Relaxed structures from a DFT study of interstitial Ni in MgZn3Se4 (P-43m)

They can include metastable forms and reference structures, such as a clean host or a free molecule. Learned potentials proposed many of the starting structures, and made any amorphous part.

A periodic cell (Mg6NiSe24Zn18, charge -2), relaxed in HSE06:
49
Lattice="-5.7376 -5.7376 5.7376 -5.7376 5.7376 5.7376 -5.7376 0 -11.4751" pbc="T T T"
Se -9.939 -1.545 -7.169
Se -7.246 1.416 -7.231
Zn -8.391 -3.069 -5.809
Zn -8.627 2.754 -5.76
Mg -11.436 -5.641 -5.688
Mg -11.428 -0.08 -5.705
Mg -5.792 -0.004 -5.696
Se -4.248 1.414 -4.25
Se -10.056 1.471 -4.268
Se -10.205 -4.12 -4.137
Se -7.317 -1.259 -4.141
Ni -7.835 -3.637 -3.644
Zn -2.857 -0.037 -2.86
Zn -5.725 2.74 -2.862
Zn -11.448 2.95 -2.929
Zn -11.533 -2.714 -2.705
Zn -8.755 0.038 -2.699
Se -12.87 1.386 -1.757
Se -4.292 -1.518 -1.519
Se -9.992 4.329 -1.481
Se -15.739 -1.433 -1.437
Se -7.194 1.472 -1.393
Se -7.35 -4.115 -1.3
Se -10.244 -1.246 -1.235
Zn -8.772 -2.71 0.046
Mg -5.747 -0.063 -0.01
Zn -8.555 2.946 -0.017
Mg -12.098 0.621 0.618
Se -12.902 -1.724 1.421
Se -1.477 -1.422 1.406
Se -9.749 1.418 1.433
Se -7.172 -1.479 1.526
Se -4.302 1.445 1.46
Se -7.137 4.31 1.474
Zn -14.213 -0.054 2.708
Zn -11.419 2.721 2.687
Zn -5.707 -2.875 2.891
Zn -8.506 -0.009 2.928
Zn -2.898 -0.039 2.858
Zn -5.716 2.886 2.891
Se -7.214 -4.278 4.265
Se -10.045 -1.45 4.253
Se -7.129 1.465 4.335
Zn -8.653 -2.885 5.706
Mg -11.545 0.081 5.655
Zn -8.605 2.886 5.71
Se -10.044 1.482 7.146
Se -7.268 -1.494 7.156
Zn -8.659 -0.019 8.494

A periodic cell (Mg6NiSe24Zn18, charge -1, net moment 1 μB), relaxed in HSE06 with forces of up to 0.12 eV/Å left:
49
Lattice="-5.7376 -5.7376 5.7376 -5.7376 5.7376 5.7376 -5.7376 0 -11.4751" pbc="T T T"
Se -9.977 -1.505 -7.213
Se -7.197 1.425 -7.241
Zn -8.505 -2.966 -5.839
Zn -8.606 2.769 -5.773
Mg -11.439 -0.054 -5.731
Mg -5.755 -0.017 -5.727
Se -10.018 1.438 -4.278
Se -10.115 -4.205 -4.207
Se -7.265 -1.358 -4.209
Ni -7.816 -3.662 -3.668
Zn -2.842 -0.032 -2.887
Zn -5.707 2.759 -2.873
Zn -11.439 2.9 -2.941
Zn -11.459 -2.761 -2.75
Zn -8.723 -0.029 -2.744
Se -12.913 1.431 -1.678
Se -15.718 -1.468 -1.468
Se -4.264 -1.49 -1.495
Se -10.004 4.273 -1.469
Se -7.279 -4.203 -1.371
Se -7.19 1.432 -1.444
Se -10.219 -1.269 -1.257
Zn -8.73 -2.756 -0.017
Mg -17.163 0.033 -0.007
Mg -5.732 -0.044 -0.009
Zn -8.538 2.896 -0.031
Mg -11.989 0.514 0.513
Se -4.268 1.44 1.444
Se -9.977 -4.315 1.452
Se -12.928 -1.661 1.452
Se -7.176 -1.5 1.469
Se -9.808 1.441 1.454
Se -7.138 4.287 1.451
Zn -14.279 -0.094 2.795
Zn -2.86 -0.031 2.841
Zn -11.386 2.785 2.776
Zn -5.709 -2.894 2.853
Zn -8.514 -0.037 2.891
Zn -5.706 2.863 2.862
Se -7.187 -4.291 4.249
Se -10.007 -1.481 4.239
Se -7.137 1.453 4.293
Zn -8.608 -2.896 5.705
Mg -11.484 0.022 5.663
Zn -8.586 2.865 5.705
Se -10.015 1.458 7.144
Se -7.188 4.293 7.142
Se -7.208 -1.509 7.165
Zn -8.621 -0.042 8.507

A periodic cell (Mg6NiSe24Zn18, charge +3, net moment 3 μB), relaxed in HSE06:
49
Lattice="-5.7376 -5.7376 5.7376 -5.7376 5.7376 5.7376 -5.7376 0 -11.4751" pbc="T T T"
Se -7.192 1.412 -7.228
Zn -8.607 -2.692 -5.74
Mg -5.733 0 -5.714
Zn -8.604 2.692 -5.744
Se -9.948 -4.356 -4.348
Se -7.167 -1.467 -4.26
Se -10.016 1.413 -4.257
Zn -11.309 3.022 -3.02
Zn -8.548 -0.009 -2.877
Zn -2.899 -0.005 -2.859
Zn -11.629 -2.72 -2.731
Zn -5.523 2.702 -2.7
Se -7.169 -4.249 -1.457
Se -9.939 -1.515 -1.514
Se -4.289 -1.446 -1.464
Se -7.211 1.493 -1.481
Se -15.677 -1.386 -1.38
Se -13.001 1.384 -1.393
Se -10.011 4.258 -1.419
Zn -8.551 -2.866 0.025
Ni -14.343 0.006 -0.006
Mg -11.256 -0.009 -0.01
Mg -5.738 0.012 -0.004
Mg -0.217 -0.007 0.006
Zn -8.575 2.867 0.029
Se -9.989 -4.271 1.424
Se -13.013 -1.387 1.375
Se -1.533 -1.52 1.51
Se -7.185 -1.445 1.457
Se -9.966 1.486 1.488
Se -4.261 1.49 1.472
Se -7.212 4.321 1.461
Zn -5.948 2.697 2.691
Zn -5.77 -2.868 2.855
Zn -8.572 -0.005 2.855
Zn -2.923 -0.012 2.87
Zn -11.441 2.868 2.875
Zn -14.33 0.013 3.045
Se -7.244 -4.251 4.244
Se -4.307 -1.466 4.255
Se -9.999 -1.414 4.274
Se -7.219 1.466 4.309
Zn -8.635 -2.869 5.703
Mg -11.476 0.008 5.736
Mg -5.741 -0.002 5.711
Zn -8.662 2.869 5.704
Se -7.201 -1.479 7.153
Se -10.041 1.488 7.19
Zn -8.616 0.014 8.423

A periodic cell (Mg6NiSe24Zn18, charge +4, net moment 4 μB), relaxed in HSE06 with forces of up to 0.11 eV/Å left:
49
Lattice="-5.7376 -5.7376 5.7376 -5.7376 5.7376 5.7376 -5.7376 0 -11.4751" pbc="T T T"
Se -7.2 1.406 -7.236
Zn -8.609 -2.691 -5.734
Mg -5.745 -0.007 -5.729
Zn -8.601 2.683 -5.748
Se -9.957 -4.361 -4.34
Se -10.012 1.409 -4.252
Se -7.178 -1.465 -4.249
Zn -11.29 3.027 -3.033
Zn -8.56 -0.018 -2.867
Zn -2.899 0.005 -2.893
Zn -11.63 -2.744 -2.739
Zn -5.564 2.73 -2.725
Se -9.95 -1.53 -1.513
Se -4.281 -1.449 -1.459
Se -7.219 1.495 -1.478
Se -7.174 -4.238 -1.446
Se -15.682 -1.394 -1.385
Se -12.992 1.386 -1.396
Se -10.004 4.25 -1.422
Zn -8.556 -2.866 0.024
Ni -14.34 0.015 -0.015
Mg -11.241 -0.011 0.002
Mg -5.74 0.019 0
Mg -0.211 -0.01 -0.001
Zn -8.558 2.878 0.027
Se -10.012 -4.264 1.432
Se -13.017 -1.391 1.383
Se -7.208 -1.465 1.483
Se -9.951 1.505 1.5
Se -4.259 1.488 1.474
Se -7.212 4.316 1.474
Zn -5.898 2.729 2.716
Zn -5.737 -2.873 2.867
Zn -8.572 0.011 2.865
Zn -2.915 -0.015 2.869
Zn -11.459 2.869 2.853
Zn -14.324 0.012 3.042
Se -7.27 -4.246 4.234
Se -4.306 -1.466 4.258
Se -10.005 -1.415 4.261
Se -7.21 1.484 4.298
Zn -8.65 -2.862 5.693
Mg -11.465 0.016 5.737
Mg -5.747 -0.005 5.716
Zn -8.647 2.865 5.701
Se -7.207 -1.502 7.156
Se -10.027 1.491 7.196
Se -7.27 4.207 7.251
Zn -8.612 -0.006 8.419

A periodic cell (Mg6NiSe24Zn18, charge +3, net moment 3 μB), relaxed in DD-RSH-CAM:
49
Lattice="-5.7376 -5.7376 5.7376 -5.7376 5.7376 5.7376 -5.7376 0 -11.4751" pbc="T T T"
Se -7.19 1.433 -7.228
Zn -8.602 -2.748 -5.743
Mg -5.735 0.005 -5.743
Zn -8.604 2.716 -5.744
Se -10.003 -4.317 -4.319
Se -7.17 -1.452 -4.27
Se -10.02 1.427 -4.256
Zn -8.566 -0.012 -2.871
Zn -2.895 0.009 -2.889
Zn -11.403 2.935 -2.936
Zn -11.544 -2.802 -2.807
Zn -5.62 2.802 -2.787
Se -7.173 -4.255 -1.463
Se -9.961 -1.501 -1.504
Se -4.283 -1.441 -1.452
Se -7.198 1.476 -1.479
Se -12.947 1.424 -1.426
Se -10.023 4.259 -1.436
Zn -8.574 -2.86 -0.004
Ni -14.343 -0.048 -0.006
Mg -11.285 0 -0.014
Mg -5.734 0.025 0.004
Mg -0.187 -0.015 0.005
Zn -8.582 2.878 -0.01
Se -10.007 -4.263 1.433
Se -12.914 -1.44 1.441
Se -7.199 -1.453 1.465
Se -1.514 -1.507 1.499
Se -9.967 1.49 1.479
Se -4.279 1.476 1.474
Se -7.216 4.306 1.458
Zn -5.85 2.795 2.78
Zn -5.763 -2.871 2.858
Zn -8.583 0.012 2.866
Zn -2.899 -0.008 2.867
Zn -11.437 2.87 2.864
Zn -14.336 0.002 3.013
Se -7.245 -4.257 4.261
Se -4.304 -1.455 4.267
Se -10.002 -1.425 4.281
Se -7.202 1.464 4.308
Zn -8.631 -2.857 5.738
Mg -11.469 0.013 5.739
Mg -5.743 -0.003 5.73
Zn -8.631 2.871 5.727
Se -7.189 -1.482 7.169
Se -10.042 1.482 7.194
Zn -8.606 0.007 8.453
Se -10.03 -1.439 10.024

A periodic cell (Mg6NiSe24Zn18, charge +2, net moment 2 μB), relaxed in DD-RSH-CAM:
49
Lattice="-5.7376 -5.7376 5.7376 -5.7376 5.7376 5.7376 -5.7376 0 -11.4751" pbc="T T T"
Se -7.19 1.418 -7.221
Zn -8.6 -2.716 -5.752
Mg -5.732 0.001 -5.727
Zn -8.605 2.726 -5.744
Se -10.041 -4.301 -4.285
Se -7.167 -1.459 -4.268
Se -10.016 1.418 -4.262
Zn -11.378 2.943 -2.957
Zn -8.56 -0.005 -2.87
Zn -2.895 -0.004 -2.876
Zn -11.568 -2.788 -2.787
Zn -5.61 2.776 -2.78
Se -7.171 -4.258 -1.455
Se -9.963 -1.497 -1.498
Se -4.285 -1.445 -1.463
Se -12.921 1.426 -1.452
Se -7.193 1.48 -1.472
Se -15.739 -1.433 -1.425
Se -10.022 4.253 -1.429
Zn -8.566 -2.866 0.015
Ni -14.349 0.043 0.014
Mg -11.285 -0.007 0
Mg -5.737 0.008 -0.003
Mg -0.195 -0.015 -0.011
Zn -8.571 2.87 0.017
Se -10.004 -4.271 1.428
Se -12.937 -1.438 1.419
Se -1.511 -1.504 1.497
Se -7.189 -1.445 1.456
Se -9.965 1.484 1.484
Se -4.276 1.478 1.462
Se -7.196 4.307 1.46
Zn -5.855 2.777 2.772
Zn -5.766 -2.87 2.854
Zn -8.576 -0.002 2.869
Zn -2.91 -0.005 2.864
Zn -11.444 2.867 2.873
Zn -14.32 -0.017 3.024
Se -7.245 -4.253 4.246
Se -4.31 -1.455 4.26
Se -10.012 -1.429 4.272
Se -7.203 1.47 4.301
Zn -8.636 -2.865 5.714
Mg -11.475 0.003 5.734
Mg -5.744 0.003 5.723
Zn -8.646 2.87 5.715
Se -7.192 -1.481 7.162
Se -10.041 1.479 7.184
Zn -8.626 -0.009 8.449

A periodic cell (Mg6NiSe24Zn18, charge -1, net moment 1 μB), relaxed in DD-RSH-CAM with forces of up to 0.12 eV/Å left:
49
Lattice="-5.7376 -5.7376 5.7376 -5.7376 5.7376 5.7376 -5.7376 0 -11.4751" pbc="T T T"
Se -7.18 1.387 -7.26
Se -9.972 -1.48 -7.22
Se -9.994 4.258 -7.202
Zn -8.501 -2.966 -5.9
Zn -8.612 2.722 -5.815
Mg -11.454 -0.069 -5.724
Mg -5.758 -0.019 -5.717
Se -10.178 -4.178 -4.269
Se -10.02 1.412 -4.293
Se -7.217 -1.315 -4.12
Ni -7.801 -3.688 -3.669
Zn -2.809 -0.012 -2.904
Zn -5.696 2.739 -2.88
Zn -11.436 2.872 -2.939
Zn -11.474 -2.758 -2.77
Zn -8.716 0.025 -2.707
Se -12.923 1.377 -1.721
Se -10.024 4.261 -1.458
Se -4.199 -1.415 -1.432
Se -7.19 1.462 -1.398
Se -7.201 -4.091 -1.317
Se -10.223 -1.266 -1.263
Zn -8.715 -2.708 0.02
Mg -17.182 0.025 -0.018
Mg -5.746 -0.03 0.011
Zn -8.582 2.897 0.003
Mg -11.946 0.382 0.399
Se -9.961 -4.327 1.431
Se -12.903 -1.746 1.391
Se -4.27 1.439 1.439
Se -7.137 4.281 1.442
Se -7.186 -1.445 1.505
Se -9.911 1.471 1.493
Zn -14.272 -0.175 2.772
Zn -2.849 -0.04 2.812
Zn -5.708 -2.875 2.854
Zn -8.561 -0.003 2.91
Zn -11.334 2.897 2.886
Zn -5.708 2.854 2.862
Se -7.173 -4.285 4.24
Se -10.034 -1.479 4.242
Se -7.141 1.444 4.303
Zn -8.617 -2.909 5.686
Mg -11.496 0.025 5.665
Zn -8.57 2.848 5.73
Se -7.226 -1.519 7.14
Se -10.037 1.455 7.14
Se -7.165 4.276 7.142
Zn -8.651 -0.071 8.48

A periodic cell (Mg6NiSe24Zn18, charge -1, net moment 1 μB), relaxed in DD-RSH-CAM with forces of up to 0.12 eV/Å left:
49
Lattice="-5.7376 -5.7376 5.7376 -5.7376 5.7376 5.7376 -5.7376 0 -11.4751" pbc="T T T"
Se -7.212 1.386 -7.252
Se -9.944 -1.526 -7.189
Zn -8.471 -3.092 -5.845
Mg -11.445 -0.088 -5.751
Mg -5.69 0 -5.793
Zn -8.632 2.702 -5.79
Se -10.035 1.393 -4.296
Se -10.282 -4.174 -4.231
Se -7.19 -1.319 -4.228
Ni -7.939 -3.591 -3.574
Zn -2.807 -0.034 -2.895
Zn -11.388 2.925 -2.949
Zn -8.694 -0.011 -2.755
Zn -5.688 2.679 -2.85
Zn -11.559 -2.719 -2.743
Se -12.848 1.418 -1.719
Se -9.926 4.324 -1.538
Se -15.715 -1.448 -1.439
Se -4.219 -1.44 -1.443
Se -7.187 1.41 -1.396
Se -7.213 -4.141 -1.297
Se -10.194 -1.285 -1.286
Zn -8.714 -2.724 0.033
Mg -5.726 -0.041 0.031
Zn -8.575 2.902 -0.032
Mg -12.075 0.472 0.533
Se -9.945 -4.347 1.442
Se -12.854 -1.819 1.385
Se -7.131 4.259 1.449
Se -7.183 -1.451 1.51
Se -4.269 1.444 1.456
Se -9.902 1.485 1.462
Zn -14.168 -0.12 2.59
Zn -2.863 -0.061 2.827
Zn -5.705 -2.86 2.87
Zn -8.57 0.013 2.889
Zn -11.351 2.869 2.856
Zn -5.692 2.869 2.886
Se -7.197 -4.27 4.239
Se -10.036 -1.478 4.236
Se -7.138 1.445 4.296
Mg -5.748 -5.712 5.704
Zn -8.626 -2.889 5.7
Mg -11.478 0.002 5.69
Zn -8.576 2.845 5.725
Se -7.256 -1.467 7.148
Se -7.177 4.273 7.14
Se -10.041 1.469 7.151
Zn -8.64 -0.005 8.518

A periodic cell (Mg6NiSe24Zn18, charge +4), relaxed in DD-RSH-CAM:
49
Lattice="-5.7376 -5.7376 5.7376 -5.7376 5.7376 5.7376 -5.7376 0 -11.4751" pbc="T T T"
Se -7.259 -1.511 -9.927
Zn -8.629 0.016 -8.573
Se -7.197 1.455 -7.201
Zn -8.591 -2.73 -5.721
Mg -5.733 0.034 -5.72
Zn -8.599 2.746 -5.717
Se -10.048 -4.292 -4.274
Se -12.933 -1.472 -4.276
Se -7.171 -1.421 -4.25
Se -10.017 1.434 -4.24
Zn -5.706 -2.847 -2.859
Zn -2.914 0.023 -2.891
Zn -11.391 2.925 -2.902
Zn -11.544 -2.79 -2.774
Zn -8.559 0.007 -2.835
Se -9.96 -1.477 -1.482
Se -7.189 1.514 -1.464
Se -7.173 -4.231 -1.447
Se -15.719 -1.381 -1.39
Se -4.279 -1.405 -1.416
Se -12.927 1.446 -1.415
Se -10.033 4.276 -1.412
Zn -8.564 -2.831 0.008
Mg -11.275 0.025 0.013
Mg -0.201 -0.022 0.025
Ni -14.347 0.075 0.027
Mg -5.736 0.059 0.031
Zn -8.571 2.906 0.004
Se -12.951 -1.382 1.419
Se -9.998 -4.217 1.455
Se -7.192 -1.43 1.49
Se -9.944 1.535 1.515
Se -4.285 1.504 1.513
Se -7.212 4.325 1.493
Zn -5.847 2.818 2.805
Zn -5.762 -2.859 2.872
Zn -8.584 0.022 2.875
Zn -11.356 -2.91 2.962
Zn -14.328 0.001 3.034
Se -7.26 -4.234 4.287
Se -10.006 -1.393 4.305
Se -4.312 -1.447 4.286
Se -7.203 1.498 4.339
Mg -5.748 -0.003 5.75
Zn -8.645 -2.836 5.755
Mg -11.472 0.039 5.765
Zn -8.645 2.884 5.753
Se -10.043 1.495 7.226
Zn -8.595 0.024 8.488

A periodic cell (Mg6NiSe24Zn18, charge -2), relaxed in DD-RSH-CAM:
49
Lattice="-5.7376 -5.7376 5.7376 -5.7376 5.7376 5.7376 -5.7376 0 -11.4751" pbc="T T T"
Se -9.944 -1.54 -7.158
Se -7.235 1.411 -7.233
Zn -8.392 -3.066 -5.79
Zn -8.625 2.752 -5.761
Mg -11.443 -5.645 -5.693
Mg -11.428 -0.081 -5.705
Mg -5.789 0.005 -5.699
Se -4.247 1.408 -4.262
Se -10.062 1.462 -4.275
Se -10.208 -4.134 -4.154
Se -7.301 -1.256 -4.156
Ni -7.861 -3.608 -3.616
Zn -2.857 -0.041 -2.864
Zn -5.724 2.738 -2.865
Zn -11.446 2.952 -2.926
Zn -11.528 -2.715 -2.71
Zn -8.75 0.041 -2.703
Se -12.867 1.387 -1.746
Se -4.301 -1.513 -1.513
Se -9.998 4.342 -1.476
Se -15.746 -1.428 -1.428
Se -7.184 1.464 -1.384
Se -7.336 -4.126 -1.3
Se -10.243 -1.244 -1.235
Zn -8.766 -2.71 0.043
Mg -5.746 -0.064 -0.008
Zn -8.56 2.947 -0.019
Mg -12.11 0.631 0.629
Se -12.9 -1.715 1.42
Se -1.472 -1.421 1.397
Se -9.76 1.418 1.431
Se -7.161 -1.475 1.52
Se -4.308 1.436 1.454
Se -7.128 4.311 1.467
Zn -14.213 -0.037 2.706
Zn -11.434 2.725 2.688
Zn -5.703 -2.879 2.893
Zn -8.51 -0.01 2.927
Zn -2.896 -0.042 2.857
Zn -5.715 2.883 2.893
Se -7.21 -4.286 4.267
Se -10.055 -1.445 4.26
Se -7.122 1.453 4.339
Zn -8.655 -2.889 5.705
Mg -11.543 0.079 5.66
Zn -8.606 2.881 5.708
Se -7.261 -1.491 7.147
Se -10.047 1.472 7.141
Zn -8.656 -0.02 8.499

A periodic cell (Mg6NiSe24Zn18, charge -2), relaxed in DD-RSH-CAM:
49
Lattice="-5.7376 -5.7376 5.7376 -5.7376 5.7376 5.7376 -5.7376 0 -11.4751" pbc="T T T"
Se -7.227 1.392 -7.264
Se -9.935 -1.524 -7.17
Zn -8.366 -3.043 -5.868
Zn -8.633 2.714 -5.801
Mg -11.454 -5.665 -5.711
Mg -11.432 -0.095 -5.699
Mg -5.783 0.025 -5.699
Se -10.06 1.451 -4.283
Se -10.26 -4.118 -4.208
Se -7.255 -1.183 -4.076
Ni -7.864 -3.625 -3.619
Zn -2.839 -0.028 -2.871
Zn -5.717 2.726 -2.867
Zn -11.455 2.921 -2.923
Zn -11.522 -2.71 -2.725
Zn -8.754 0.09 -2.662
Se -12.864 1.315 -1.783
Se -4.266 -1.472 -1.479
Se -10.02 4.32 -1.463
Se -15.752 -1.451 -1.442
Se -7.191 1.499 -1.35
Se -7.27 -4.031 -1.232
Se -10.244 -1.232 -1.236
Mg -5.76 -0.058 -0.002
Zn -8.594 2.948 0.015
Zn -8.756 -2.654 0.077
Mg -12.128 0.575 0.595
Se -12.863 -1.795 1.345
Se -1.462 -1.442 1.4
Se -4.306 1.433 1.445
Se -9.961 -4.322 1.469
Se -9.83 1.431 1.463
Se -7.135 4.305 1.468
Se -7.17 -1.43 1.56
Zn -14.198 -0.146 2.705
Zn -2.89 -0.048 2.829
Zn -11.405 2.8 2.75
Zn -5.704 -2.868 2.897
Zn -5.72 2.867 2.884
Zn -8.539 0.016 2.953
Se -7.204 -4.281 4.256
Se -10.065 -1.45 4.257
Se -7.122 1.453 4.35
Zn -8.655 -2.901 5.691
Mg -11.543 0.074 5.665
Zn -8.601 2.871 5.722
Se -7.272 -1.505 7.132
Se -10.058 1.476 7.144
Zn -8.682 -0.051 8.47

A periodic cell (Mg6NiSe24Zn18, charge +4, net moment 4 μB), relaxed in DD-RSH-CAM:
49
Lattice="-5.7376 -5.7376 5.7376 -5.7376 5.7376 5.7376 -5.7376 0 -11.4751" pbc="T T T"
Se -7.197 1.425 -7.232
Zn -8.607 -2.758 -5.739
Mg -5.74 -0.016 -5.742
Zn -8.605 2.715 -5.738
Se -10.005 -4.32 -4.315
Se -7.179 -1.456 -4.268
Se -10.016 1.422 -4.253
Zn -8.569 -0.022 -2.864
Zn -2.892 0.024 -2.89
Zn -11.399 2.914 -2.934
Zn -11.539 -2.825 -2.813
Zn -5.638 2.819 -2.792
Se -7.182 -4.252 -1.461
Se -9.966 -1.511 -1.5
Se -4.286 -1.438 -1.46
Se -7.207 1.488 -1.48
Se -12.937 1.423 -1.424
Se -10.027 4.252 -1.437
Zn -8.566 -2.867 0.014
Ni -14.344 -0.043 -0.012
Mg -11.286 -0.016 -0.002
Mg -5.736 0.038 -0.003
Mg -0.187 -0.012 0.002
Zn -8.575 2.882 0.001
Se -10.027 -4.258 1.429
Se -12.924 -1.441 1.443
Se -7.194 -1.443 1.463
Se -9.968 1.495 1.485
Se -4.263 1.489 1.475
Se -7.217 4.319 1.461
Zn -5.831 2.815 2.785
Zn -5.747 -2.868 2.866
Zn -8.577 0.019 2.876
Zn -2.907 -0.029 2.854
Zn -11.456 2.87 2.861
Zn -14.34 -0.005 3.011
Se -7.248 -4.246 4.248
Se -4.298 -1.451 4.272
Se -10.002 -1.415 4.276
Se -7.189 1.479 4.3
Zn -8.632 -2.851 5.72
Mg -11.469 0.025 5.734
Mg -5.742 -0.01 5.736
Zn -8.636 2.869 5.706
Se -7.184 -1.491 7.171
Se -10.024 1.489 7.201
Se -7.246 4.222 7.235
Zn -8.6 -0.009 8.455
Se -10.031 -1.444 10.022

A periodic cell (Mg6NiSe24Zn18, charge +1, net moment 1 μB), relaxed in HSE06:
49
Lattice="-5.7376 -5.7376 5.7376 -5.7376 5.7376 5.7376 -5.7376 0 -11.4751" pbc="T T T"
Se -7.206 1.443 -7.22
Zn -8.598 -2.889 -5.846
Mg -5.683 0.021 -5.798
Zn -8.605 2.852 -5.767
Se -10.006 -4.304 -4.304
Se -7.16 -1.469 -4.312
Se -10.007 1.46 -4.302
Se -12.931 4.253 -4.279
Zn -11.549 -2.883 -2.896
Ni -8.577 -2.901 -2.873
Zn -2.842 -0.019 -2.877
Zn -8.589 0.063 -2.903
Zn -11.465 2.853 -2.895
Zn -5.714 2.851 -2.877
Se -10.014 -1.461 -1.47
Se -4.246 -1.474 -1.469
Se -12.922 1.438 -1.502
Se -7.178 1.452 -1.479
Se -9.996 4.232 -1.477
Mg -11.494 0.02 0.017
Mg -5.715 -0.009 -0.01
Zn -8.572 2.852 -0.012
Zn -8.587 -2.896 0.059
Se -12.917 -1.504 1.436
Se -7.183 -1.476 1.45
Se -9.966 1.433 1.437
Se -9.999 -4.301 1.465
Se -4.257 1.456 1.453
Se -7.193 4.249 1.462
Zn -14.326 -0.114 2.845
Zn -2.866 -0.019 2.839
Zn -5.726 -2.886 2.853
Zn -8.576 -0.021 2.868
Zn -11.356 2.844 2.85
Zn -5.724 2.845 2.857
Se -9.989 -1.485 4.245
Se -4.27 -1.471 4.248
Se -7.191 -4.278 4.256
Se -12.888 1.42 4.275
Se -7.189 1.455 4.259
Zn -8.602 -2.89 5.718
Mg -5.731 -0.011 5.719
Zn -8.586 2.847 5.727
Mg -5.77 5.679 5.681
Mg -11.413 -0.068 5.773
Se -7.204 -1.472 7.176
Se -9.996 1.462 7.191
Zn -8.609 -0.02 8.581
Se -9.993 -1.481 9.989

A periodic cell (Mg6NiSe24Zn18, charge +1, net moment 1 μB), relaxed in DD-RSH-CAM:
49
Lattice="-5.7376 -5.7376 5.7376 -5.7376 5.7376 5.7376 -5.7376 0 -11.4751" pbc="T T T"
Se -7.202 1.432 -7.213
Zn -8.604 -2.883 -5.859
Mg -5.686 0.026 -5.793
Zn -8.604 2.858 -5.767
Se -10.025 -4.316 -4.319
Se -7.15 -1.47 -4.325
Se -10.003 1.45 -4.309
Se -12.923 4.257 -4.28
Zn -11.56 -2.891 -2.904
Ni -8.563 -2.895 -2.894
Zn -2.841 -0.015 -2.876
Zn -8.578 0.059 -2.903
Zn -11.46 2.847 -2.896
Se -10.013 -1.476 -1.473
Se -4.244 -1.462 -1.453
Se -12.908 1.424 -1.497
Se -7.167 1.448 -1.476
Se -10.006 4.24 -1.466
Mg -11.487 0.003 0.014
Mg -5.719 -0.007 -0.008
Zn -8.572 2.848 -0.013
Zn -8.574 -2.898 0.068
Se -12.913 -1.498 1.433
Se -9.974 1.426 1.433
Se -4.27 1.453 1.445
Se -10.002 -4.303 1.459
Se -7.17 -1.467 1.451
Se -7.191 4.255 1.455
Zn -2.868 -0.013 2.834
Zn -11.451 -2.879 2.861
Zn -5.725 -2.885 2.854
Zn -14.341 -0.104 2.857
Zn -8.58 -0.023 2.868
Zn -5.728 2.844 2.859
Zn -11.344 2.857 2.865
Se -7.187 -4.279 4.261
Se -9.999 -1.475 4.258
Se -4.279 -1.457 4.251
Se -12.886 1.414 4.277
Se -7.19 1.448 4.265
Se -4.266 4.26 4.256
Zn -8.605 -2.889 5.717
Mg -5.735 -0.007 5.719
Zn -8.585 2.843 5.735
Mg -5.777 5.678 5.677
Mg -11.418 -0.062 5.776
Se -7.2 -1.465 7.162
Se -10 1.452 7.192
Zn -8.606 -0.023 8.585

A periodic cell (Mg6NiSe24Zn18), relaxed in DD-RSH-CAM:
49
Lattice="-5.7376 -5.7376 5.7376 -5.7376 5.7376 5.7376 -5.7376 0 -11.4751" pbc="T T T"
Se -7.199 1.445 -7.206
Zn -8.601 -2.878 -5.796
Mg -5.712 -0.006 -5.767
Mg -11.467 -0.015 -5.738
Zn -8.602 2.84 -5.747
Se -10.079 -4.274 -4.276
Se -7.202 -1.4 -4.277
Se -10.017 1.456 -4.283
Ni -8.006 -3.464 -3.469
Zn -2.857 -0.007 -2.88
Zn -5.73 2.841 -2.874
Zn -11.473 2.868 -2.894
Zn -11.495 -2.845 -2.847
Zn -8.631 0.011 -2.843
Se -15.732 -1.477 -1.475
Se -4.262 -1.463 -1.465
Se -12.933 1.454 -1.502
Se -7.191 1.455 -1.458
Se -10.005 4.252 -1.469
Se -7.203 -4.276 -1.4
Se -10.048 -1.434 -1.429
Zn -8.632 -2.847 0.017
Mg -11.516 0.045 0.044
Mg -5.734 -0.014 -0.006
Zn -8.58 2.867 -0.001
Se -10.012 -4.293 1.458
Se -12.931 -1.502 1.454
Se -7.187 -1.467 1.463
Se -9.973 1.456 1.462
Se -4.274 1.451 1.452
Se -7.178 4.273 1.459
Zn -5.733 -2.884 2.86
Zn -14.337 -0.053 2.856
Zn -8.579 -0.008 2.871
Zn -2.864 -0.007 2.854
Zn -11.422 2.86 2.861
Zn -5.728 2.855 2.864
Se -7.19 -4.289 4.266
Se -9.999 -1.479 4.258
Se -4.277 -1.464 4.26
Se -7.184 1.455 4.279
Zn -8.602 -2.89 5.727
Mg -11.447 -0.028 5.722
Zn -8.6 2.859 5.73
Mg -5.728 5.71 5.706
Se -7.206 -1.469 7.181
Se -10.014 1.454 7.184
Se -7.196 4.275 7.181
Zn -8.607 -0.008 8.579

A periodic cell (Mg6NiSe24Zn18), relaxed in DD-RSH-CAM:
49
Lattice="-5.7376 -5.7376 5.7376 -5.7376 5.7376 5.7376 -5.7376 0 -11.4751" pbc="T T T"
Se -10.001 -1.478 -7.202
Se -7.211 1.437 -7.225
Zn -8.553 -2.928 -5.833
Mg -5.685 0.037 -5.797
Zn -8.612 2.805 -5.756
Mg -11.462 -0.025 -5.738
Se -10.166 -4.275 -4.277
Se -7.195 -1.315 -4.282
Se -10.037 1.459 -4.284
Ni -8.038 -3.439 -3.439
Zn -2.855 -0.02 -2.876
Zn -5.722 2.805 -2.866
Zn -11.474 2.892 -2.918
Zn -11.547 -2.813 -2.837
Zn -8.65 0.064 -2.823
Se -12.912 1.443 -1.57
Se -15.725 -1.472 -1.475
Se -4.271 -1.475 -1.477
Se -9.994 4.26 -1.482
Se -10.074 -1.41 -1.402
Se -7.186 1.457 -1.434
Se -7.207 -4.276 -1.313
Mg -5.728 -0.024 -0.007
Zn -8.56 2.889 -0.002
Zn -8.64 -2.811 0.07
Mg -11.604 0.124 0.133
Se -12.916 -1.592 1.438
Se -1.476 -1.455 1.427
Se -9.904 1.444 1.447
Se -4.277 1.445 1.445
Se -9.996 -4.3 1.465
Se -7.164 -1.458 1.488
Se -7.163 4.276 1.474
Zn -14.286 -0.098 2.804
Zn -2.877 -0.018 2.847
Zn -11.385 2.811 2.817
Zn -5.723 -2.886 2.87
Zn -8.553 -0.007 2.888
Zn -5.719 2.851 2.87
Se -10.003 -1.476 4.248
Se -7.199 -4.29 4.257
Se -7.168 1.456 4.296
Zn -8.611 -2.894 5.716
Zn -8.607 2.857 5.723
Mg -5.763 5.692 5.676
Mg -11.421 -0.049 5.753
Se -7.228 -1.464 7.16
Se -10.018 1.459 7.182
Zn -8.615 -0.01 8.559
